DFT results

SiO2/4H-SiC(1-100) interface, C atom (bonded to 3 Si at 1.78 to 1.80 Å; 3.3 Å from the defect's centre; 1.2 Å into the 4H-SiC from the interface) at interstitial C (charge 0; 1.1 Å into the amorphous SiO2 from the interface) in a stack by HSE (remark: one small model of the interface) => q_C (IAO, ground state) -1.20 e